Computed values

According to r2SCAN+rVV10, NaEuHgSb (space group F-43m) has a magnitude of the spin contribution to the europium magnetic moment in the presence of SOC of 6.84 μB and a net spin magnetic moment including spin–orbit interaction of 6.97 μB per formula unit.

According to DFT-r2SCAN, Mg₃MnTa₃N₈ (space group R3̄m) has a magnitude of the spin contribution to the manganese magnetic moment in the presence of SOC of 2.57 μB.

According to DFT-r2SCAN, CoRh5Pt6 (space group Immm) has a magnitude of the spin contribution to the cobalt magnetic moment in the presence of SOC of 2.28 μB, a magnitude of the spin contribution to the platinum magnetic moment in the presence of SOC of 0.28 μB and a net spin magnetic moment including spin–orbit interaction of 6.29 μB per formula unit.

At the r2SCAN+rVV10 level, Rb₄La₃USe₈ (space group R3̄m) shows a magnitude of the spin contribution to the uranium magnetic moment in the presence of SOC of 2.53 μB.

According to DFT-r2SCAN, CoSn₄ (space group I4₁/acd) has a magnitude of the spin contribution to the cobalt magnetic moment in the presence of SOC of 0.34 μB.

At the r2SCAN+rVV10 level, silver(II) hexafluoroantimonate (space group P1̄) shows a magnitude of the spin contribution to the silver magnetic moment in the presence of SOC of 0.62 μB.

According to r2SCAN+U+rVV10, tungsten(IV) chloride (space group P1̄) has a magnitude of the spin contribution to the tungsten magnetic moment in the presence of SOC of 1.19 μB.

At the DFT-r2SCAN level, ZrTa3Fe8 (space group R3m) shows a magnitude of the spin contribution to the zirconium magnetic moment in the presence of SOC of 0.48 μB, a magnitude of the spin contribution to the iron magnetic moment in the presence of SOC of 2.41 μB and a net spin magnetic moment including spin–orbit interaction of 15.89 μB per formula unit.

At the r2SCAN+U level, Ba₃CoPu₂O₉ (space group P3̄m1) shows a magnitude of the spin contribution to the cobalt magnetic moment in the presence of SOC of 2.56 μB and a magnitude of the spin contribution to the plutonium magnetic moment in the presence of SOC of 2.64 μB.

At the DFT-r2SCAN level, Fe₃Sn₂Ge (space group P6/mmm) shows a magnitude of the spin contribution to the iron magnetic moment in the presence of SOC of 2.56 μB and a net spin magnetic moment including spin–orbit interaction of 7.04 μB per formula unit.

At the r2SCAN+U level, K₂CuUCl₈ (space group P2/m) shows a magnitude of the spin contribution to the copper magnetic moment in the presence of SOC of 0.15 μB, a magnitude of the spin contribution to the uranium magnetic moment in the presence of SOC of 1.16 μB and a net spin magnetic moment including spin–orbit interaction of 0.90 μB per formula unit.

According to r2SCAN+rVV10, K3CmAs2S8 (space group C2/c) has an abs(ms) on Cm (SOC) of 6.56 μB and a net spin magnetic moment including spin–orbit interaction of 6.84 μB per formula unit.

According to r2SCAN+U+rVV10, Rb₃K₃CrI₈ (space group C2/m) has a magnitude of the spin contribution to the chromium magnetic moment in the presence of SOC of 3.79 μB and a net spin magnetic moment including spin–orbit interaction of 4.01 μB per formula unit.

According to DFT-r2SCAN, Li₂Tl₃NpF₉ (space group P3̄m1) has a magnitude of the spin contribution to the neptunium magnetic moment in the presence of SOC of 2.45 μB and a net spin magnetic moment including spin–orbit interaction of 2.87 μB per formula unit.

At the r2SCAN+rVV10 level, KUBr₆ (space group C2/m) shows a magnitude of the spin contribution to the uranium magnetic moment in the presence of SOC of 1.09 μB.

At the r2SCAN+rVV10 level, FeTiTe₃ (space group P2₁/m) shows a magnitude of the spin contribution to the iron magnetic moment in the presence of SOC of 3.08 μB and a magnitude of the spin contribution to the titanium magnetic moment in the presence of SOC of 0.35 μB.

According to DFT-r2SCAN, Eu₂RhSbO₇ (space group Imma) has a magnitude of the spin contribution to the europium magnetic moment in the presence of SOC of 6.04 μB, a magnitude of the spin contribution to the rhodium magnetic moment in the presence of SOC of 0.21 μB and a net spin magnetic moment including spin–orbit interaction of 11.96 μB per formula unit.

At the r2SCAN+U level, CsUWO₆ (space group Imma) shows a magnitude of the spin contribution to the uranium magnetic moment in the presence of SOC of 0.83 μB.

At the r2SCAN+U level, KCdPuBr₆ (space group P3̄1c) shows a magnitude of the spin contribution to the plutonium magnetic moment in the presence of SOC of 4.65 μB and a net spin magnetic moment including spin–orbit interaction of 4.86 μB per formula unit.

According to DFT-r2SCAN, NpSn3 (space group Pm-3m) has a magnitude of the spin contribution to the neptunium magnetic moment in the presence of SOC of 3.63 μB.

According to r2SCAN+rVV10, CuMnTe₄ (space group P2₁/c) has a magnitude of the spin contribution to the manganese magnetic moment in the presence of SOC of 4.20 μB and a net spin magnetic moment including spin–orbit interaction of 4.12 μB per formula unit.

At the DFT-r2SCAN level, SrNiIrGe₂ (space group I4̄m2) shows a magnitude of the spin contribution to the nickel magnetic moment in the presence of SOC of 0.36 μB.

According to DFT-r2SCAN, Hf2TiFe3 (space group P4/mmm) has a magnitude of the spin contribution to the titanium magnetic moment in the presence of SOC of 0.50 μB and a net spin magnetic moment including spin–orbit interaction of 0.25 μB per formula unit.

At the DFT-r2SCAN level, GdOs₂Al₂B (space group P4/mmm) shows a magnitude of the spin contribution to the gadolinium magnetic moment in the presence of SOC of 7.00 μB and a net spin magnetic moment including spin–orbit interaction of 7.12 μB per formula unit.